DFT results

TPSS gives Mg2SnSiN4 (I-42m) (at 3 GPa) a reciprocal of the direction-averaged inverse hole effective mass of 1.350 mₑ.
mBEEF predicts that La2Cu3ZnSn4 (P-4m2) ((001) plane strained biaxially by +0.75%) has a density of states N(E) averaged over approximately EF ± 0.2 eV of 0.283 states/eV per atom.
PBEsol predicts that MgPt5Al2 (I4/mmm) has a density of states N(E) averaged over approximately EF ± 0.2 eV of 0.325 states/eV per atom.
PBEsol gives YBrClI (P-1) a bulk modulus of 13 GPa.
MACE-MPA-0 (machine-learned potential) gives CsCdP3O6 (R3) a bulk modulus of 32 GPa.
r²SCAN predicts that NbRe2Se2Te4 (P3m1) has a density of states N(E) averaged over approximately EF ± 0.2 eV of 0.529 states/eV per atom, a near-EF spin polarization of 17.20 % and a maximum local spin moment of 0.883 Bohr magnetons.
r²SCAN gives Na2LiRhH6 (P-3m1) a bulk modulus of 21 GPa.
HSE06 gives InAl3P4 (Amm2) (+2% biaxial strain in the (100) plane, other dimensions held) a calculated Eg^dir of 2.163 eV.
SOGGA predicts that Zr3PdNi3Bi4 (Pm) has a calculated bandgap energy of 0.00 eV.
r²SCAN+D3(BJ) gives CISb (Pmmn) a mean atomic volume of 37.9 Å³/atom.
WC+SOC predicts that Cu3AgZn2Si2Te8 (C2) ((010) plane strained biaxially by -0.5%) has a calculated bandgap energy of 0.00 eV.
MVS predicts that VOF2 (vanadium(IV) oxyfluoride) (Imm2) (up-up-down-down spin configuration) has a magnetic moment per atom of 0.00 μB/atom.
LDA predicts that CsVN2 (Fd-3m) has an effective mass of electrons of 0.20 mₑ.
r²SCAN predicts that Mn3FeB3C (Pm) ((001) plane strained biaxially by +0.8%) has a magnetic moment per atom of 1.06 μB/atom.
MACE-MPA-0 (machine-learned potential) gives Mn5Au (Cmmm) a formation energy from the elements of 0.10 eV/atom.
r²SCAN gives In2AlPAs2 (P3m1) (under 3 GPa) an effective mass of electrons of 0.09 mₑ.